Within HSE06-D3(BJ)//r²SCAN+rVV10, the reaction O-H* + Ru(EtCp)2 → O-Ru(EtCp)* + EtCpH (Ru(EtCp)2 = bis(ethylcyclopentadienyl)ruthenium) at a full inhibitor layer of methanesulfonic acid (bound by MeSO3H + OH* → CH3SO3* + H2O; 3.4 per nm²), less one molecule per cell, on amorphous SiO2 with 4.1 OH per nm² (1.45 nm² cell) (remark: not checked against measurements; from a constrained structure, not a true saddle; one patch of a glass that a learned potential made; the slab has a lower form) is found to have a ΔETS (vs. separated reactants) of 2.19 eV and an ETS − EIS, with the adsorbed state as initial state (IS) of 3.14 eV.